Calculated properties

[RPBE + transition-state theory with r2SCAN vibrations] yttrium silicide (YSi) (space group Cmcm, No. 63), at stoichiometry (remark: the same calculation in r2SCAN missed its lab check on diffusion in compounds; a lower path may exist): diffusion activation energy Q of Y along [010] for net transport, not tracer diffusion, at 300 °C = 4.39 eV, log10 of the mass-transport (non-tracer) diffusion coefficient of Y along the b axis in cm²/s at 100 °C = -58.8, log10 of the mass-transport (non-tracer) diffusion coefficient of Y along the b axis in cm²/s at 300 °C = -38.1, log10 of the mass-transport (non-tracer) diffusion coefficient of Y along the b axis in cm²/s at 400 °C = -32.3
[r2SCAN + transition-state theory with r2SCAN vibrations] Al-Y compound Al3Y (space group P63/mmc, No. 194), 0.2 at% Y above stoichiometry (remark: this method missed its lab check on diffusion in compounds; a lower path may exist): activation energy for net-transport (non-tracer) diffusion of Y in the basal plane at 300 °C = 2.55 eV, common logarithm of the basal-plane net-transport diffusivity (not the tracer value) of yttrium in cm²/s at 100 °C = -37.2, common logarithm of the basal-plane net-transport diffusivity (not the tracer value) of yttrium in cm²/s at 300 °C = -25.2, common logarithm of the basal-plane net-transport diffusivity (not the tracer value) of yttrium in cm²/s at 400 °C = -21.9, D0 of Y for net transport (not tracer), ⟂ c = 0.002 cm²/s, Va of basal-plane D_Y (net-transport diffusivity, not tracer) = 0.49 atomic volumes
[PBEsol + transition-state theory with r2SCAN vibrations] Al-Y compound Al2Y (space group Fd-3m, No. 227), at stoichiometry (remark: the same calculation in r2SCAN missed its lab check on diffusion in compounds; a lower path may exist): activation energy for net-transport (not tracer) diffusion of Y at 300 °C = 2.57 eV, base-10 logarithm of the net-transport diffusion coefficient of yttrium, as distinct from its tracer value, in cm²/s at 100 °C = -36.8, base-10 logarithm of the net-transport diffusion coefficient of yttrium, as distinct from its tracer value, in cm²/s at 300 °C = -24.7, base-10 logarithm of the net-transport diffusion coefficient of yttrium, as distinct from its tracer value, in cm²/s at 400 °C = -21.3